Computed values

Within r2SCAN meta-GGA, Li4Bi4SeS3 [Cm, no. 8] is found to have an alloy formation enthalpy from the P21/m parent compounds LiBiS and LiBiSe of 0.658 meV/atom.